As1 Ga4 P1 Sb2 in Pm, no. 6, neutral P on the Ga site ($\mathrm{P_{Ga}}$) (site 1 of 4), 32-atom cell, from the pure elements by PET-OMat-S+D3(BJ) (machine-learned potential) → formation energy 1.9 eV
tausonite (SrTiO$_3$), neutral interstitial O ($\mathrm{O_{i}}$), 40-atom cell, from the pure elements by MACE-MPA-0+D3(BJ) (machine-learned potential) → formation energy 3.5 eV
Mo1 S2 Te2 W1 in P-6m2, no. 187, neutral W vacancy defect ($\mathrm{Vac_{W}}$), 24-atom cell, from the pure elements by MACE-MPA-0 (machine-learned potential) (remark: doubtful: it includes the strain energy of another functional's geometry) → formation energy 3.6 eV
Cl2 Nb1 S2 in C2/m, no. 12, neutral S on the Cl site ($\mathrm{S_{Cl}}$), 30-atom cell, from the pure elements by vdW-DF-cx (remark: doubtful: it includes the strain energy of another functional's geometry) → formation energy 1.7 eV
Se in P3$_1$21, no. 152, neutral H interstitial ($\mathrm{H_{i}}$), 27-atom cell, from the pure elements by r2SCAN meta-GGA (remark: doubtful: it includes the strain energy of another functional's geometry) → formation energy 1.4 eV
S1 Sb2 Se1 Te1 in R3m, no. 160, neutral Te on the S site ($\mathrm{Te_{S}}$), 35-atom cell, from the pure elements by DFT-LDA → formation energy 0.8 eV
GaAlN2 in P3m1, neutral Ga vacancy (site 1 of 2), 32-atom cell, from the pure elements by DFT (PBE) (remark: doubtful: it includes the strain energy of another functional's geometry) → formation energy 7.3 eV
ordered AlAs$_{0.5}$Sb$_{0.5}$ in P-4m2, no. 115, neutral As vacancy defect ($\mathrm{Vac_{As}}$), 32-atom cell, from the pure elements by DFT (PBE) (remark: doubtful: it includes the strain energy of another functional's geometry) → formation energy 3.5 eV
Al2 C3 Hf5 in R-3m, no. 166, neutral C vacancy defect ($\mathrm{Vac_{C}}$) (site 2 of 2), 30-atom cell, from the pure elements by PET-OMAD-S (machine-learned potential) → formation energy 3.1 eV
O6 Pb2 Sc1 Ta1 in Amm2, no. 38, neutral O vacancy defect ($\mathrm{Vac_{O}}$) (next to 1 Ta), 30-atom cell, from the pure elements by DFT (PBEsol) → formation energy 5.4 eV
As1 Se3 Tl3 in R3m, no. 160, neutral As vacancy defect ($\mathrm{Vac_{As}}$), 28-atom cell, from the pure elements by MACE-MPA-0 (machine-learned potential) (remark: doubtful) → formation energy 1.1 eV
LiAuO in Cmme, neutral O vacancy, 24-atom cell, from the pure elements by MACE-MPA-0 (machine-learned potential) → formation energy 2.4 eV
ordered Cs$_{0.25}$Rb$_{0.75}$H in Pm-3m, no. 221, neutral H vacancy defect ($\mathrm{Vac_{H}}$) (next to 2 Cs and 4 Rb), 32-atom cell, from the pure elements by r2SCAN meta-GGA (remark: doubtful: it includes the strain energy of another functional's geometry) → formation energy 1.0 eV
B2 MgTl in Pm-3m, neutral Tl interstitial, 32-atom cell, Tl-rich by r2SCAN meta-GGA (remark: doubtful: it includes the strain energy of another functional's geometry) → formation energy 2.4 eV
Cs1 La1 Te3 Zn1 in Cmcm, no. 63, neutral Te on the Zn site ($\mathrm{Te_{Zn}}$), 36-atom cell, from the pure elements by r2SCAN meta-GGA (remark: doubtful: it includes the strain energy of another functional's geometry) → formation energy 2.2 eV
wurtzite BP, neutral interstitial P ($\mathrm{P_{i}}$), 36-atom cell, B-rich by DFT (PBE) → formation energy 8.2 eV